Simulation summary

We ran rev-vdW-DF2 on AlGeSe (R-3m, No. 166) and found that its elastic constant C13 is 12.54 GPa, its elastic constant C33 is 40.56 GPa, its elastic constant C44 is 8.24 GPa and its Poisson's ratio (Hill average) is 0.270.

When TiMo2Ru (Immm, No. 71) is calculated with GGA-PBEsol, the density of states within about 0.2 eV of the Fermi level is 0.653 states/eV per atom, the mean Fermi velocity is 5.568 10⁵ m/s, the shear modulus (Hill average) is 115.8 GPa, the Young's modulus (Hill average) is 301.1 GPa, the Drude plasma energy (mean over directions) is 6.364 eV and the resistivity times mean free path, ρλ (mean over directions) is 7.866 10⁻¹⁶ Ω m².

We ran GGA-PBEsol on ordered Cd0.5Hg0.5Te (R3m, No. 160) and found that its volume is 34.3 Å³ per atom.

When SrGa2Si2 (P-3m1, No. 164) is calculated with PET-OMat-S (machine-learned potential) (remark: doubtful: the cell is unstable against strain in DFT), the elastic constant C44 is 6.66 GPa, the Poisson's ratio (Hill average) is 0.370, the longitudinal speed of sound in a polycrystal is 4.057 km/s, the transverse speed of sound in a polycrystal is 1.842 km/s and the elastic Debye temperature is 217.0 K.

When ZrPdSn (P63/mmc) is calculated with HSE, the calculated band gap is 0.00 eV.

When Hf2PdAg (P4/mmm, No. 123) is calculated with rev-vdW-DF2, the elastic constant C11 is 135.8 GPa, the elastic constant C12 is 146.4 GPa, the elastic constant C13 is 128.8 GPa, the elastic constant C33 is 154.4 GPa and the elastic constant C44 is 35.57 GPa.

When Ca2Rh2Ag (C2/m) is calculated with GGA-PBEsol, the volume is 20.5 Å³ per atom.

When CdAg5 (P4/mmm) is calculated with GGA-PBEsol, the resistivity from phonons at 300 K (in the basal plane) is 2.748 μΩ cm, the resistivity from phonons at 300 K (along c) is 2.748 μΩ cm, the electron-phonon coupling constant λ is 0.167 and the electrons' mean free path at 300 K is 35.78 nm.